First-principles data

InAl4BN6 (Cm) by PBE -> mean electron effective mass 0.34 electron masses
Tl6TaNbSe8 (P-43m) by PBE -> mean electron effective mass 1.23 electron masses